tetragonal CuAlSiTe4 (space group I-4), -1% isotropic strain within the (001) plane by HSE06 hybrid DFT → calculated minimum vertical band gap 2.195 eV
Ga5Al3Se5S3 (space group P3m1), +0.75% uniaxial strain along [1-100] by rev-vdW-DF2 → calculated minimum vertical band gap 1.119 eV
triclinic Hg3GeO4 (space group P1), +0.75% isotropic strain within the (100) plane by DFT-LDA → calculated minimum vertical band gap 2.212 eV
tetragonal CHN, 1 GPa by vdW-DF-cx → calculated minimum vertical band gap 6.774 eV
tetragonal HfGeO4 (space group I-4m2), in the unit cell of TiGeO4 by evGW0@r2SCAN → calculated minimum vertical band gap 7.253 eV
CdSiP2 (space group I-42d), -1.6% uniaxial strain along [110] by DFT (PBEsol) → calculated minimum vertical band gap 1.306 eV; vs observed: unstrained CdSiP2 (chalcopyrite, I-42d): smallest direct gap = 2.65 eV (293 K, thermoreflectance)
monoclinic CdI3 (space group C2), +0.8% isotropic strain within the (100) plane by HSE06 hybrid DFT → calculated minimum vertical band gap 2.859 eV, median optical excitation energy 6.293 eV
orthorhombic ordered TlGaSe0.5Te1.5 (space group Fmm2) by HSE06 hybrid DFT → calculated minimum vertical band gap 0.710 eV
monoclinic SnSSe (space group P2) by rev-vdW-DF2 (remark: doubtful: it relaxed to a cell whose proportions differ from the given one's by over 8%) → calculated minimum vertical band gap 0.194 eV
trigonal GeSi2 (space group P-3m1), +2.4% equibiaxial strain in (0001), other strain components zero by rSCAN → calculated minimum vertical band gap 0.433 eV
trigonal Ca3Mg6BiSb2As3 (space group P31m) by evGW0@r2SCAN → calculated minimum vertical band gap 1.950 eV
tetragonal Ag2PbSiO4 (space group I-4) by evGW@r2SCAN → calculated minimum vertical band gap 2.785 eV